Computed values

| formula | space group | method | Ag-site Vzz [×10²¹ V/m²] | silver electric field gradient (EFG) asymmetry parameter |
|---|---|---|---|---|
| Y6AgS4 | Cmcm, #63 | r2SCAN | -7.71 | 0.42 |